Computed values

r²SCAN+rVV10 gives Tl2ZnSnCl6 (P1) an effective mass of holes in the a direction of 0.65 m0, an effective mass of holes in a direction inclined at 16° to [111] of 1.2 m0 and an effective mass of holes in a direction inclined at 15° to [11−1] of 12 m0.